Calculated properties

Task: estimate the DFT-LDA result for orthorhombic Al2Ga4P3Sb3 (Pmm2) (remark: doubtful: the gap is so narrow that the bands may be inverted).
Answer: directionally averaged hole effective mass (harmonic mean) 0.122 mₑ

Task: estimate the BLYP result for BaHfSi3O9 (P-6c2) (+1.6% biaxial strain in the (0001) plane, other dimensions held) (remark: doubtful).
Answer: directionally averaged hole effective mass (harmonic mean) 2.843 mₑ

Q: What does GGA-PBE give for In2Ga2AlN5 (Imm2) (+2% biaxial strain in the (001) plane)?
A: The directionally averaged hole effective mass (harmonic mean) is 0.280 mₑ.

Q: What does mBJ give for orthorhombic ordered SrHf0.5Ti0.5O3 (Amm2) (remark: doubtful)?
A: The directionally averaged hole effective mass (harmonic mean) is 1.587 mₑ.

Q: What does GGA-PBEsol give for clinopyroxene magnesium metagermanate (C2/c) (uniaxially strained by +2.4% along [001])?
A: The directionally averaged hole effective mass (harmonic mean) is 2.056 mₑ, the total energy per atom referenced to zero strain is 3.710 meV per atom and the uniaxial tensile stress (negative in compression) is 4.895 GPa.

Task: estimate the GGA-PBEsol result for orthorhombic ordered PbS0.125Te0.875 (Pmmm) (remark: doubtful).
Answer: directionally averaged hole effective mass (harmonic mean) 0.093 mₑ

Q: What does GGA-PBEsol give for rhombohedral GaScO3 (R32) (in the ScAlO3 lattice) (remark: doubtful)?
A: The directionally averaged hole effective mass (harmonic mean) is 2.397 mₑ.

Task: estimate the GGA-PBE result for tetragonal Nb2SrLi2O7 (I4/mmm) (under biaxial strain of -1% in the (001) plane).
Answer: directionally averaged hole effective mass (harmonic mean) 1.758 mₑ, total energy per atom referenced to zero strain 2.407 meV per atom and mean in-plane normal stress in the tension-positive convention -3.218 GPa

Task: estimate the GLLB-SC result for orthorhombic ordered Hf0.25Zr0.25Ti0.5O2 (C222) (+2% biaxial (100) strain at constant perpendicular cell length) (remark: doubtful).
Answer: directionally averaged hole effective mass (harmonic mean) 3.453 mₑ

Task: estimate the GGA-PBE result for ZnB2ZrO6 (R-3) (on the lattice of CdB2ZrO6).
Answer: directionally averaged hole effective mass (harmonic mean) 1.473 mₑ

Q: What does GGA-PBEsol give for rhombohedral CaB2PtO6 (R-3) (under biaxial strain of +1.5% in the (10-10) plane) (remark: doubtful)?
A: The directionally averaged hole effective mass (harmonic mean) is 2.340 mₑ.

Q: What does GGA-PBE give for a 2D sheet of ordered Hf0.5Zr0.5PBr (in the HfZrP2Cl2 lattice) (remark: doubtful)?
A: The directionally averaged hole effective mass (harmonic mean) is 0.726 mₑ.

Task: estimate the GGA-PBEsol result for Lu4Ag2LiCuS8 (Cm) (-2.25% biaxial strain in the (001) plane, other dimensions held).
Answer: directionally averaged hole effective mass (harmonic mean) 0.493 mₑ and mean in-plane normal stress in the tension-positive convention -4.159 GPa

Task: estimate the GGA-PBEsol result for monoclinic Lu2YLaO6 (Pm).
Answer: directionally averaged hole effective mass (harmonic mean) 1.078 mₑ

Q: What does PBE+D3 give for rhombohedral ordered Al0.5In0.5GaS3 (R3) (uniaxially strained by -1.5% along [11-20]) (remark: doubtful)?
A: The directionally averaged hole effective mass (harmonic mean) is 0.634 mₑ.

Task: estimate the SCAN result for Cs3ScCl6 (Fm-3m) (on the lattice of Rb3ScCl6) (remark: doubtful).
Answer: directionally averaged hole effective mass (harmonic mean) 3.324 mₑ

Task: estimate the GGA-PBEsol result for 8H-silicon carbide (under biaxial strain of -1.5% in the (10-10) plane).
Answer: directionally averaged hole effective mass (harmonic mean) 0.582 mₑ and mean in-plane normal stress in the tension-positive convention -8.597 GPa
Experimentally, unstrained SiC (6H, P63mc) has a hole mass of 1 m_e (single overall value).

Task: estimate the MS2 result for HfGeO4 (Cmmm).
Answer: directionally averaged hole effective mass (harmonic mean) 1.705 mₑ

Q: What does WC give for tetragonal ordered Ba0.5Sr0.5TiO3 (P4mm) (remark: doubtful)?
A: The directionally averaged hole effective mass (harmonic mean) is 1.242 mₑ.

Q: What does r2SCAN+rVV10 give for tetragonal GeZrO3 (I4/m) (remark: doubtful)?
A: The directionally averaged hole effective mass (harmonic mean) is 1.923 mₑ.

Q: What does GGA-PBE give for trigonal NiMnCs2I6 (P-3m1) (uniaxially strained by -3.6% along [1-100]) (remark: doubtful)?
A: The directionally averaged hole effective mass (harmonic mean) is 1.517 mₑ.

Task: estimate the DFT-LDA result for orthorhombic Zr2LaKO6 (Amm2).
Answer: directionally averaged hole effective mass (harmonic mean) 1.384 mₑ

Q: What does GGA-PBE give for alpha-bismuth triborate?
A: The directionally averaged hole effective mass (harmonic mean) is 1.649 mₑ.

Q: What does optB88-vdW give for monoclinic ordered Ga0.5In1.5O3 (Pm) (uniaxially strained by +3% along [100]) (remark: doubtful)?
A: The directionally averaged hole effective mass (harmonic mean) is 2.023 mₑ.

Q: What does mBJ give for hexagonal silver carbonate (P63/mmc) (in the Na2CO3 lattice) (remark: doubtful)?
A: The directionally averaged hole effective mass (harmonic mean) is 1.760 mₑ.

Task: estimate the DFT-LDA result for tetragonal CuNaO (I4/mmm) (under biaxial strain of -1% in the (001) plane).
Answer: directionally averaged hole effective mass (harmonic mean) 2.946 mₑ, total energy per atom referenced to zero strain 1.400 meV per atom and mean in-plane normal stress in the tension-positive convention -1.630 GPa

Q: What does GGA-PBE give for trigonal PbGe2Te3 (P-3m1)?
A: The directionally averaged hole effective mass (harmonic mean) is 0.078 mₑ, the Hill shear modulus is 34.14 GPa, the Hill-averaged Young's modulus is 81.62 GPa, the stiffness matrix element C11 is 87.40 GPa and the stiffness matrix element C12 is 14.83 GPa.

Task: estimate the GGA-PBEsol result for Al7P4As2Sb (P1) (on the lattice of Ga7P4As2Sb).
Answer: directionally averaged hole effective mass (harmonic mean) 0.345 mₑ

Task: estimate the r2SCAN+rVV10 result for trigonal SnHfTl4F12 (P-3m1) (remark: doubtful).
Answer: directionally averaged hole effective mass (harmonic mean) 2.346 mₑ

Task: estimate the GGA-PBEsol result for orthorhombic Ti2SnCaO6 (Pmm2).
Answer: directionally averaged hole effective mass (harmonic mean) 1.171 mₑ

Task: estimate the r²SCAN result for Cu2PbGeS4 (I-4) (+2.4% biaxial strain in the (001) plane).
Answer: directionally averaged hole effective mass (harmonic mean) 0.838 mₑ, total energy per atom referenced to zero strain 3.898 meV per atom and mean in-plane normal stress in the tension-positive convention 1.160 GPa

Task: estimate the mBJ result for PbZnSSe (R3m).
Answer: directionally averaged hole effective mass (harmonic mean) 0.338 mₑ